{"compound": "orthorhombic rubidium silver iodide (Rb3AgI2)", "space_group": "Immm, No. 71", "method": "PET-MAD-S 1.6 (machine-learned potential)", "K0 [GPa]": 9}
{"compound": "AgBC4PN3", "space_group": "R3m", "method": "PBEsol", "K0 [GPa]": 42}
{"compound": "V2Ni5Pd", "space_group": "I4/mmm", "method": "PBEsol", "K0 [GPa]": 228}
{"compound": "trigonal titanium vanadium carbide (Ti5VC3)", "space_group": "P31m, No. 157", "method": "PET-OMAD-S (machine-learned potential)", "remark": "doubtful: the cell is unstable against strain in DFT", "K0 [GPa]": 144}
{"compound": "tetragonal Nb-Zn-Ga compound NbZn2Ga", "space_group": "P4/mmm, No. 123", "method": "PET-OMat-S (machine-learned potential)", "K0 [GPa]": 121}
{"compound": "tetragonal Al3NP2", "space_group": "P-4m2, No. 115", "method": "PBEsol", "K0 [GPa]": 109}
{"compound": "monoclinic MgCdPb4S2Se4", "space_group": "Cm, No. 8", "method": "PET-MAD-S 1.6 (machine-learned potential)", "K0 [GPa]": 24}
{"compound": "orthorhombic titanium molybdenum tantalum silicide (TiMo2TaSi4)", "space_group": "Pmm2, No. 25", "method": "PBEsol", "K0 [GPa]": 189}
{"compound": "CdHgSe2", "space_group": "I-42d", "method": "r2SCAN", "K0 [GPa]": 51}
{"compound": "tetragonal Nb-Mo-Pt compound NbMo5Pt2", "space_group": "P-4m2, No. 115", "method": "PBEsol", "K0 [GPa]": 276}
{"compound": "MgSc2Pd3", "space_group": "P4/mmm", "method": "HSE06", "K0 [GPa]": 105}
{"compound": "tetragonal ordered Rb2S0.5Se0.5", "space_group": "P4/mmm, No. 123", "method": "vdW-DF-cx", "K0 [GPa]": 19}